PBEsol predicts that Mg2Ni2Al (space group #139) has a density of 4.41 g/cm3 and a total DOS at the Fermi energy of 0.48 per eV per atom.

r2SCAN+rVV10 gives GdOCl (space group #166) a density of 5.82 g/cm3, an energy relative to competing phases of 44 meV per atom and a cohesive energy of 6.24 eV per atom.

r2SCAN+rVV10 predicts that B1 CsF has a magnetic moment of 0.00 μ_B/atom.

r2SCAN+rVV10 gives HgInGaS4 (space group I-4) a density of 5.16 g/cm3, an energy relative to competing phases of 26 meV per atom and a cohesive energy of 3.31 eV per atom.

r2SCAN predicts that TiN: the TiN(001) surface with 1 C, 1 O and 2 H added, and 1 Ti removed, structure abe840 has a relative energy (starting structure = 0) of -1.31 eV.

r2SCAN+rVV10 gives HfPtPb (space group #63) a density of 14.41 g/cm3, a cohesive energy of 5.84 eV per atom and a total DOS at the Fermi energy of 0.489 per eV per atom.

r2SCAN+rVV10 predicts that MgAl2Se4 (space group #82) has a density of 3.72 g/cm3, an energy relative to competing phases of -20 meV per atom and a cohesive energy of 4.02 eV per atom.

r2SCAN+rVV10 predicts that LaPdSbO6 (space group #149) has a density of 6.25 g/cm3, an energy relative to competing phases of -30 meV per atom and a cohesive energy of 5.13 eV per atom.

HSE06 predicts that CsNO2 (space group P3121) has a theoretical band gap Eg of 4.13 eV.

r2SCAN predicts that Sr3CuAl5 (space group #189) has a magnetic moment of 0.00 μ_B/atom.

r2SCAN+rVV10 gives LuSI (space group #59) a V/N of 32.1 Å³/atom.

r2SCAN+rVV10 predicts that Y3Te4F (space group #12) has a theoretical band gap Eg of 0.93 eV.